| Formula | Symmetry | Method | Largest spin moment on one atom [μB] |
|---|---|---|---|
| FeCoP2O8 | P2_1/m, #11 | PBE+U | 4.330 |